Computed values

Task: estimate the r2SCAN result for orthorhombic vanadium oxydifluoride (VOF₂) [Pnn2].
Answer: unit cell dimension a 5.380 angstrom, length of lattice vector b 7.379 angstrom and c-axis lattice parameter 5.179 angstrom

Task: estimate the LDA result for the (001) surface plane of tetragonal ZrNiSi [P4/nmm] (film 19.0 angstroms in thickness) (remark: doubtful: it includes the strain energy of another functional's geometry).
Answer: surface energy γ 1.92 J m-2

Task: estimate the PBEsol result for rhombohedral potassium metathioborate (KBS₂) [R3̄c].
Answer: calculated widest DOS gap near the Fermi level E_F 2.602 eV and calculated E_LUMO − E_HOMO 2.602 eV

Q: What does MACE-MPA-0 (machine-learned potential) give for the (110) surface plane of monoclinic SnGe₂Si₂ [C2/m] (8.0 Å film with H-terminated surfaces)?
A: The E_surf with the bulk solid and H₂ molecules as reference states is 0.257 J m-2.